First-principles data

compound; symmetry; system; method; calculated band-gap energy [eV]
Cr₂FeSrO₈; P3̄m1; +2% uniaxial strain along [11-20]; HSE12s; 0.00